| compound | symmetry | method | result |
|---|---|---|---|
| trigonal IrSnAlO6 | P-31c, No. 163 | r²SCAN | n-type DOS effective mass 15 m₀; effective density of states at the conduction band edge at 300 K 1.5e+21 cm^-3; ΔE to next CB (same spin) 0.00 eV; effective mass of holes 2.7 m₀; hole DOS effective mass 9.1 m₀; effective density of states in the valence band at 300 K 6.9e+20 cm^-3 |
| PrNi2 | Fd-3m | r²SCAN | interband imaginary permittivity ε″ at 0.5 eV 56; interband imaginary permittivity ε″ at 0.75 eV 66; interband imaginary permittivity ε″ at 1 eV 59; interband imaginary permittivity ε″ at 1.25 eV 48; interband imaginary permittivity ε″ at 1.5 eV 31; interband imaginary permittivity ε″ at 2 eV 27 |
| orthorhombic WKRb2O3F3 | Fmm2, No. 42 | r2SCAN shifted to the HSE06 gap | refractive index in the long-wavelength limit 1.64; electronic dielectric constant 2.71; 589 nm refractive index 1.67; double refraction at long wavelengths 0.223; birefringence (λ = 589 nm) 0.246; ν_d 41 |
| orthorhombic Ba3As4 | Fdd2, No. 43 | r2SCAN+rVV10 | formation energy per atom -1.21 eV/atom |
| monoclinic ScY2LaP4 | P2/m, No. 10 | r²SCAN | minimum Sc–P interatomic distance 2.80 angstrom; minimum Y–P interatomic distance 2.80 angstrom; minimum La–P interatomic distance 2.90 angstrom |
| hexagonal Ga3CoCa2 | P6_3/mmc, No. 194 | r²SCAN | atomic volume 18.7 Å³ per atom |
| rhombohedral MnAgCl3 | R-3, No. 148 | r2SCAN+U shifted to the HSE06 gap | lowest photon energy with direct absorption coefficient α_dir ≥ 1 μm⁻¹ 4.64 eV; calculated E_onset − E_g 0.62 eV; lowest photon energy with direct absorption coefficient α_dir ≥ 10 μm⁻¹ 5.15 eV; direct optical absorption coefficient α at λ = 589 nm 0.00 per μm; ideal PCE at 0.5 μm absorber thickness (direct transitions only) 0.0 % |
| Y2CoCuC | P4/mmm | r²SCAN | elastic constant C11 222 GPa; elastic constant C12 40.4 GPa; elastic constant C13 30.4 GPa; elastic constant C33 310 GPa; elastic constant C44 36.3 GPa; elastic constant C66 41.6 GPa |